the study of adsorption in HSE06+D4 (starting from r2SCAN's structures) gives the (103) surface of Y2NiZn (space group P21/m) an adsorption energy E_ads of CH3 calculated using HSE06 with the D4 dispersion correction of -0.19 eV.